DFT results

PBEsol on HSE06 geometries gives the mean line of the regular Zn atoms inside the amorphous InGa3Zn2O8 in a stack of amorphous Al2O3 on amorphous InGa3Zn2O8 (remark: one small model of the interface) a standard deviation of the initial-state Zn 2p core-level shift across atoms of 0.38 eV. PBEsol on HSE06 geometries gives the mean line of the regular Zn atoms inside the ZnO in a stack of amorphous Al2O3 on the (11-20) surface of ZnO (remark: one small model of the interface) a standard deviation of the initial-state Zn 2p core-level shift across atoms of 0.03 eV.